A Sc dopant on a Hf site neighboring a H interstitial defect in monoclinic hafnium oxide (spin magnetic moments of 1 and 0 μB in charge states -1 and -2, respectively) was studied in DD-r²SCAN + one-dimensional multiphonon theory with HSE06 coupling (remark: one charge is never the lowest (negative U); the pair isn't bound at some charges; one vibration describes it poorly; the carrier changes its orbital on the way; the host also self-traps holes; other routes probably dominate; such values missed their lab check badly, and real capture can be far faster), where its direct non-radiative multiphonon capture cross-section for holes at 300 K, defect initially in charge state -2 equals 1.8e-21 cm².

Cr on Si's site in β-Si3N4 (P63/m) (net spin 2 μB at charge 0 and 3 μB at charge -1) was studied in HSE06 + one-dimensional multiphonon theory (remark: from an extrapolated curve; other routes probably dominate; depends on where the coupling is taken; such values missed their lab check badly, and real capture can be far faster), where its direct non-radiative multiphonon capture cross-section for holes at 300 K, defect initially in charge state -1 equals 8e-22 cm², its direct non-radiative multiphonon capture cross-section for holes at 150 K, defect initially in charge state -1 equals 8.1e-22 cm², its direct non-radiative multiphonon capture cross-section for holes at 450 K, defect initially in charge state -1 equals 1.6e-21 cm², its nonradiative hole capture coefficient at 300 K, direct multiphonon emission, for a centre initially in charge state -1 equals 9.3e-15 cm³/s and its activation energy of the hole capture cross section near 300 K for charge state -1 equals 0.03 eV.